Simulation summary

When a Si dangling bond (backed by three Si) near the interface of HfO2 on Si(001) (0.7 Å into the Si from interface 2, the lower (001) face of Si against HfO2, total charge 0, reaction: Si• + H2S → Si-SH + H) is calculated with HSE06 + transition-state theory with a kT/h prefactor (remark: one path at one site in one model; a route with other bond changes is lower; the released atom ends up bonded, not free; not checked against measurements), the log10 of the ZPE-corrected reverse rate constant in s⁻¹ at 125 °C is 2.3 and the log10 of the ZPE-corrected reverse rate constant in s⁻¹ at 400 °C is 6.9.

We ran HISS + transition-state theory with a kT/h prefactor on a Si dangling bond (backed by three Si, a centre of the Pb family) near the interface of Si(110)/SiO₂ system (0.9 Å into the Si from interface 1, total charge 0, reaction: Si• + NH3 → Si-NH2 + H) (remark: one path at one site in one model; the bonds that change differ from those named; the released atom ends up bonded, not free; the products have a lower arrangement; not checked against measurements) and found that its log10 of the ZPE-corrected reverse rate constant in s⁻¹ at 125 °C is 8.5 and its log10 of the ZPE-corrected reverse rate constant in s⁻¹ at 400 °C is 10.6.

When O-vacancy defect near the interface between Al₂O₃ and Al₀.₂₅Ga₀.₇₅N(0001) (2.7 Å into the amorphous Al2O3 from interface 1, the Ga face, (0001), of Al0.25Ga0.75N against Al2O3, total charge +2, reaction: H in the O vacancy + H on a nearby anion → the vacancy + H2) is calculated with HSE06 + transition-state theory with a kT/h prefactor (remark: one path at one site in one model; the products have a lower arrangement; not checked against measurements), the log10 of the ZPE-corrected reverse rate constant in s⁻¹ at 125 °C is 5.6 and the log10 of the ZPE-corrected reverse rate constant in s⁻¹ at 400 °C is 8.8.

When an intact Si–Si bond near the interface between SiO₂ and relaxed Si₀.₂₅Ge₀.₇₅(001) (0.7 Å into the Si0.25Ge0.75 from interface 2, total charge 0, reaction: Si-Si + H2O → Si-OH + H-Si) is calculated with RPBE + transition-state theory with a kT/h prefactor (remark: one path at one site in one model; the bonds that change differ from those named; not checked against measurements), the log10 of the ZPE-corrected reverse rate constant in s⁻¹ at 125 °C is -3.5 and the log10 of the ZPE-corrected reverse rate constant in s⁻¹ at 400 °C is 3.4.

We ran HISS + transition-state theory with a kT/h prefactor on a regular Hf-O bond near the interface of amorphous HfO2 on amorphous SiO2 (model 2) (0.9 Å into the amorphous HfO2 from interface 1, total charge 0, reaction: among the atoms of Hf-O + H2, a step that breaks Hf-O and H-H and forms Hf-O, Hf-H, Hf-O and O-H) (remark: one path at one site in one model; a more direct path may be much lower; may include a change elsewhere in the stack; the end differs between HSE06 and r2SCAN; not checked against measurements) and found that its log10 of the ZPE-corrected reverse rate constant in s⁻¹ at 125 °C is 6.3 and its log10 of the ZPE-corrected reverse rate constant in s⁻¹ at 400 °C is 9.3.

When a Si3≡C• dangling bond near the SiO₂/4H-SiC polar-face interfaces, model 2 (0.8 Å into the 4H-SiC from interface 2, the C face, (000-1), of 4H-SiC against SiO2, total charge 0, reaction: C• + H2 → C-H + H) is calculated with HISS + transition-state theory with a kT/h prefactor (remark: one path at one site in one model; the same calculation in HSE06 missed its lab check), the log10 of the ZPE-corrected reverse rate constant in s⁻¹ at 125 °C is 9.7 and the log10 of the ZPE-corrected reverse rate constant in s⁻¹ at 400 °C is 11.2.

We ran HSE06 + transition-state theory with a kT/h prefactor on a silicon dangling bond back-bonded to three silicon atoms near the interface of Al₂O₃ with Si(001) (0.9 Å into the Si from interface 1, the upper (001) face of Si against Al2O3, total charge 0, reaction: Si-H + NH3 → Si-NH2 + H2) (remark: one path at one site in one model; an end point may not be fully relaxed; more than one step, with one saddle converged; not checked against measurements) and found that its log10 of the ZPE-corrected reverse rate constant in s⁻¹ at 125 °C is -6.0 and its log10 of the ZPE-corrected reverse rate constant in s⁻¹ at 400 °C is 2.0.

We ran r2SCAN+rVV10 + transition-state theory with a kT/h prefactor on an unsaturated bond on a Si atom bonded to three O atoms, close to the interface of SiO₂ on Si₀.₅Ge₀.₅(001) strained to match Si (3.6 Å into the amorphous SiO2 from interface 2, total charge 0, reaction: Si-H + HF → Si-F + H2) (remark: one path at one site in one model; not checked against measurements) and found that its log10 of the ZPE-corrected reverse rate constant in s⁻¹ at 125 °C is -21.1 and its log10 of the ZPE-corrected reverse rate constant in s⁻¹ at 400 °C is -7.0.